At the HSE level, MoHg2F5 (C2/m) shows a computed bandgap of 0.00 eV. At the r2SCAN+rVV10 level, As2Se2Cl (P-1) shows a ⟨q_Bader⟩(As) of 0.62 e, a ⟨q_Bader⟩(Se) of -0.37 e and a ⟨q_Bader⟩(Cl) of -0.50 e. According to r2SCAN+rVV10, KAuPaTe3 (Cmcm) has an E_hull of 0.0 meV per atom, a cohesion energy of 4.14 eV/atom, a density ρ of 7.26 g/cm³ and a formation energy per atom including spin-orbit coupling of -0.949 eV/atom. At the r²SCAN level, TiMnFeSb (F-43m) shows a Ti 3d contribution to N(E_F) in states per eV per Ti atom of 0.48, a Mn 3d contribution to N(E_F) in states per eV per Mn atom of 1.50, a Fe 3d contribution to N(E_F) in states per eV per Fe atom of 1.09, a Sb 5s contribution to N(E_F) in states per eV per Sb atom of 0.012 and a Sb 5p contribution to N(E_F) in states per eV per Sb atom of 0.057.